DFT results

When LaTlS2 [R-3m] (on the lattice of LaTlSe2) is calculated with PBEsol, the C13 is 14.34 GPa, the C33 is 43.77 GPa, the C44 is 14.16 GPa, the isotropic Poisson ratio (VRH) is 0.240, the aggregate compressional wave velocity VP is 3.098 km s⁻¹ and the speed of sound (shear waves, polycrystal) is 1.811 km s⁻¹. We ran r²SCAN on YCdAsO [P4/nmm] and found that its C13 is 43.88 GPa, its C33 is 109.4 GPa, its C44 is 16.80 GPa, its isotropic Poisson ratio (VRH) is 0.316, its aggregate compressional wave velocity VP is 4.337 km s⁻¹ and its speed of sound (shear waves, polycrystal) is 2.251 km s⁻¹.